First-principles data

Within r2SCAN+rVV10, Ge<sub>2</sub>PtSe<sub>6</sub> (space group C2/m) is found to have a density of 6.627 g/cm³, a mean distance to the nearest neighbour of 2.506 Å, a lattice constant a of 13.44 Å, a lattice constant b of 3.643 Å, a lattice constant c of 8.685 Å and a β of the conventional cell of 106.4 °.
GaPtNb (space group F-43m) (uniaxial [001] strain of -1%) was studied in r2SCAN, where its density equals 10.88 g/cm³, its mean distance to the nearest neighbour equals 2.607 Å, its shortest distance from Ga to its first shell of neighbours equals 2.607 Å, its longest distance from Ga to its first shell of neighbours equals 2.607 Å and its mean transverse strain equals 0.373 %.